Calculated properties

formula, space group, theory, formation energy referenced to the I4̄2m phases of Cu₂GaAlTe₄ and Ag₂GaAlTe₄ [meV/atom]
Cu₃AgGa₂Al₂Te₈, C2, HSE06, 4.671
CuAgGaAlTe4, C2, PET-OMAD-S (machine-learned potential), 1.986